DFT results

## As1 Nb2 P3 (space group Cm, No. 8), -2.25% [001] uniaxial strain, lateral dimensions fixed
PBE results
energy relative to the unstrained cell: 7.723 meV/atom
uniaxial stress, positive in tension: -6.548 GPa